DFT results

Calculations on an O atom (bonded to 1 In, 1 Ga and 2 Zn at 1.93 to 2.19 Å) in amorphous InGaZnO4 (cooled at 270 K/ps) (defect-free, quenched sample 6) with r2SCAN with semicore states (remark: such values missed their lab check; a learned potential made the glass) yield a C_Q(¹⁷O) of -2.87 MHz.